| formula | case | theory | remark | initial-state O 1s binding-energy shift (relative to its element's mean in the defect-free film) [eV] | initial-state O 1s binding-energy shift (relative to the same atom without the defect) [eV] |
|---|---|---|---|---|---|
| low-density amorphous structure of InGaZnO4 at 4.75 grams per cubic centimetre | O atom (bonded to 2 In, 1 Ga and 1 Zn; 3.41 Å from the defect) at an O vacancy holding one H (charge -1; as H on metal; the missing O was bonded to 1 In, 1 Ga and 1 Zn; nearest metals Zn at 1.6 Å, Ga at 2.0 Å, In at 2.5 Å, Ga at 3.2 Å and Zn at 3.7 Å) | r2SCAN | not checked against measurements; a learned potential made the glass; metals trap two of the electrons, and in HSE06 such forms are almost never as stable as charge +1; without the cell's charged background, about 0.2 eV higher per unit of positive charge; with the core hole its sign may differ | 0.15 | -0.71 |